LaZr9O20 (P1)
functional: HSE06, on the structure from r2SCAN, of the electrons alone, at long wavelengths
optical anisotropy Δn: 0.181
RI: 2.197

sulvanite-type copper tantalum telluride
functional: r2SCAN, of the electrons alone, at long wavelengths
optical anisotropy Δn: 0.000
RI: 2.974